We ran PBE+D3(BJ) on a sheet of W₃NbSe₂Te₆ (space group Pm) (N = 2 layers) and found that its mean distance to the nearest neighbour is 2.683 Å, its height between the outermost atoms is 24.02 Å and its mean spacing of the layers is 13.32 Å.
When a sheet of Ga₈Se₅Te₂S is calculated with r2SCAN, the mean distance to the nearest neighbour is 2.454 Å, the height between the outermost atoms is 5.346 Å, the lattice constant a is 3.836 Å, the lattice constant b is 13.20 Å, the mean distance from S to its 3 nearest neighbours is 2.370 Å and the mean distance from Te to its 3 nearest neighbours is 2.641 Å.
When the HfTaC₂(110) surface (space group P4/mmm) (9.0 Å slab) is calculated with PBEsol, the mean distance to the nearest neighbour is 2.184 Å, the distance between the film's outermost nuclei is 6.844 Å and the shortest distance between two atoms is 2.061 Å.
When a sheet of 3R-tungsten disulfide (N = 5 layers) is calculated with PBE+D3(BJ), the mean distance to the nearest neighbour is 2.408 Å, the height between the outermost atoms is 27.36 Å and the mean spacing of the layers is 6.051 Å.
We ran PBE on the WIrO₄(010) surface (space group Cmmm) (6.8 Å slab) and found that its mean distance to the nearest neighbour is 1.981 Å, its distance between the film's outermost nuclei is 6.080 Å and its shortest distance between two atoms is 1.958 Å.
When a (101̄0) slab of indium monotelluride (InTe) (space group P6₃/mmc) (7.5 Å slab) is calculated with PBE, the mean distance to the nearest neighbour is 3.068 Å, the distance between the film's outermost nuclei is 5.958 Å and the shortest distance between two atoms is 3.054 Å.
When the (10-10) surface of hcp Co (space group P63/mmc) (12.8 Å film) is calculated with PBEsol, the mean distance to the nearest neighbour is 2.418 Å, the distance between the film's outermost nuclei is 11.19 Å and the shortest distance between two atoms is 2.393 Å.
We ran PBE+D3(BJ) on a sheet of BiVC₂ (space group P6₃mc) (N = 2 layers) and found that its mean distance to the nearest neighbour is 2.024 Å, its height between the outermost atoms is 10.33 Å and its mean spacing of the layers is 6.880 Å.